{"formula": "ZnInGaO4", "sg": "R3m", "case": "Li on Ga's site, ordered model, charge -2, no free-carrier scattering, 1e20 defects/cm³, averaged over directions", "xc": "HSE06 (partly with r2SCAN force constants) + T-matrix and Boltzmann transport", "remark": "the same calculation in r2SCAN missed its lab check on dopants that give free carriers; the defect's scattering is probably a little low; the real, disordered material conducts heat much less well", "lattice thermal conductivity at 200 K [W/(m K)]": 34.9, "lattice thermal conductivity at 400 K [W/(m K)]": 15.7, "lattice thermal conductivity at 600 K [W/(m K)]": 10.2}
{"formula": "Ru(EtCp)2 adsorbed on hydroxylated wurtzite ZnO(10-10), with 3.0 terminal OH, 3.0 bridging OH and 3.0 H2O per nm²", "case": "coverage 0.75 per nm², intact", "xc": "RPBE-D3//r2SCAN+rVV10", "remark": "not checked against measurements", "adsorption energy (negative if bound) [eV]": -0.89}
{"formula": "cubic RhSi", "sg": "P2_13", "xc": "r²SCAN", "remark": "not checked against measurements", "bulk ballistic conductance per area at 300 K (along [111]) [×10¹⁵ S/m²]": 0.100}
{"formula": "amorphous 3:2:1 indium-gallium-zinc oxide", "case": "Ga atom (bonded to 4 O; to 5 O without the defect; 2.14 Å from the defect) at an O vacancy holding one H (charge +1; as H on metal; the missing O was bonded to 2 In and 2 Ga; nearest metals Ga at 2.1 Å, In at 2.2 Å, In at 2.2 Å, Ga at 2.4 Å and In at 3.5 Å)", "xc": "LAK on r2SCAN geometries", "remark": "such values missed their lab check; a learned potential made the glass", "quadrupole coupling C_Q of ⁷¹Ga [MHz]": 9.7}
{"formula": "(111) surface of silicon with one H atop every top-layer Si atom", "case": "etch step (*Si)2SiF2 + HF(g) → (*Si)SiF3 + *SiH (HF breaking the Si-Si back bond; once the site has reacted with 1 HF), periodic surface cell, 1.15 nm² in area", "xc": "ωB97M-V//r2SCAN+rVV10 with a CCSD(T) cluster correction", "remark": "r2SCAN+rVV10 missed its lab check on barriers", "activation barrier (from the adsorbed state) [eV]": 1.62, "transition-state energy (relative to the separated reactants) [eV]": 1.38, "reverse barrier [eV]": 2.65}
{"formula": "gas-phase reaction Nb(OtBu)5 → Nb(OtBu)4 + OtBu", "xc": "r2SCAN-D4//PBE0-D3(BJ)", "remark": "not checked against measurements", "bond dissociation enthalpy at 298 K [kJ/mol]": 346.2}
{"formula": "gas-phase reaction MoCl5 + Si(OH)(OSiH3)3 → Mo(OH)Cl4 + SiCl(OSiH3)3", "case": "second reactant: a molecular model of a lone silanol; surface modeled: silica", "xc": "PW6B95-D3(BJ)//ωB97X-D3(BJ)", "remark": "not checked against measurements", "activation enthalpy at 298 K (from separated reactants, doublet path) [kJ/mol]": 30.6}
{"formula": "a-Al2O3 with an OH site density of 7.2 sites/nm²", "case": "Mo(CO)6 adsorbed on a full inhibitor layer of 2,2,6,6-tetramethyl-3,5-heptanedione (enol) (bound by Hthd + OH* → C11H19O2* + H2O; 1.8 per nm²), 1.11 nm² slab cell, gas phase at 10 Pa", "xc": "transition-state theory on optB88-vdW//r2SCAN+rVV10", "remark": "not checked against measurements; one patch of a glass that a learned potential made; the slab has a lower form; with estimated vibrations", "log10 of the equilibrium fractional coverage by the intact molecule, ignoring reactions (250 °C)": -8.1}